formula  space group  system  functional  density of states within about 0.4 eV of the Fermi energy [states/eV per atom]  spin polarization ratio near the Fermi energy [%]  total spin moment m$_{s}$ of the cell [Bohr magnetons]  maximum local spin moment [Bohr magnetons]
FeNiB$_{2}$  C2/m  neutral iron-on-nickel antisite (Fe$_{Ni}$), calculated in a cell of 24 atoms  DFT-PBEsol  0.524  -14.92  3.125  0.764